Computed values

formula	symmetry	case	functional	remark	result
isolated system of one neutral fluorine atom and one neutral tungsten atom	-	lowest-energy electronic solution found, vs. two non-interacting atoms	scalar-relativistic Hartree-Fock	not checked against measurements; lacks spin-orbit coupling, which matters here	V(r = 1.4 Å) 5.052 eV; V(r = 1.5 Å) 1.068 eV; V(r = 1.6 Å) -1.315 eV
BeTe	F-43m	slip by 1/2[1-10] on (110)	r²SCAN	not checked against measurements; the true top may lie between two points	unstable SFE with both in-plane and out-of-plane relaxation 854 mJ/m²; fraction of the full slip at which the generalized stacking fault energy peaks, also relaxed laterally 0.5